We ran PBE+D3(BJ) on V substituting for W (site 2 of 2) in W2Mo2S7Se [Cm] (1 in 4) and found that its lattice constant a is 24.68 Å, its unit-cell parameter b is 3.172 Å, its cell length c is 5.492 Å, its average distance from the dopant site to its 6 nearest neighbors is 2.355 Å and its volume change per atom is -1.216 %.

We ran DFT (PBEsol) on NbRu3 [P4/mmm] (under -1.6% of biaxial strain in the (001) plane) and found that its lattice constant a is 3.788 Å and its cell length c is 3.919 Å.